{"compound": "Ag2HgGeSe4", "space_group": "Pmn21", "method": "SevenNet-0 (machine-learned potential)", "volume [Å³ per atom]": 27.7}
{"compound": "Al6BSb7", "space_group": "R3m", "method": "HSE", "remark": "doubtful: it includes the strain energy of another functional's geometry", "formation energy [eV per atom]": -0.10}
{"compound": "Sn2H2Cl4", "space_group": "P21/c, monoclinic", "method": "DFT-LDA", "remark": "doubtful: it relaxed to a cell whose proportions differ from the given one's by over 8%", "hole mass (harmonic mean over directions) [m_e]": 1.499}
{"compound": "Cd2SnS3", "space_group": "Immm, orthorhombic", "method": "LAK", "density of states within about 0.4 eV of the Fermi level [states/eV per atom]": 0.076}
{"compound": "Ti2Cu3Al", "space_group": "Cmmm, orthorhombic", "method": "GGA-PBEsol", "bulk modulus [GPa]": 142}
{"compound": "Na2LaSbTe3S", "space_group": "Pm, monoclinic", "method": "r2SCAN+D3(BJ)+SOC", "mean electron effective mass [electron masses]": 0.28}
{"compound": "TaS", "space_group": "P63/mmc", "method": "r²SCAN", "theoretical band gap [eV]": 0.00}
{"compound": "TaPt4Al5", "space_group": "P4/mmm, tetragonal", "method": "PET-OMat-S (machine-learned potential)", "bulk modulus [GPa]": 174}
{"compound": "Bi2WO6 (bismuth tungstate)", "space_group": "Aea2, orthorhombic", "system": "-1% biaxial strain in the (100) plane", "method": "r²SCAN", "theoretical band gap [eV]": 2.42}
{"compound": "Ag3VSSe3", "space_group": "R3m", "method": "PET-OMat-S+D3(BJ) (machine-learned potential)", "volume [Å³ per atom]": 26.8}
{"compound": "Cr2CN", "space_group": "Pmma", "method": "r²SCAN", "density of states within about 0.4 eV of the Fermi level [states/eV per atom]": 0.523, "energy relative to the P-6m2 order [meV/atom]": 6.866}
{"compound": "SnGeSc4S8", "space_group": "R3m, rhombohedral", "method": "GGA-PBEsol", "formation energy [eV per atom]": -1.41}
{"compound": "Zn2Ge2PAs3", "space_group": "C2, monoclinic", "method": "r²SCAN", "density [g/cm³]": 5.051, "mean distance to the nearest neighbour [Å]": 2.396, "lattice constant a [Å]": 7.945, "lattice constant b [Å]": 11.07, "lattice constant c [Å]": 7.947, "β of the conventional cell [°]": 90.21}
{"compound": "Sc2SbTe", "space_group": "R-3m, rhombohedral", "method": "WC", "remark": "doubtful: it includes the strain energy of another functional's geometry", "formation energy [eV per atom]": -1.11}
{"compound": "Au2Mo2O7", "space_group": "P-1, triclinic", "method": "PBE0-1/3", "lowest optical phonon at the zone centre (negative if imaginary) [cm⁻¹]": 35.55}
{"compound": "FeNi7B4", "space_group": "Cmm2, orthorhombic", "method": "r²SCAN", "net magnetic moment [μB per atom]": 0.24}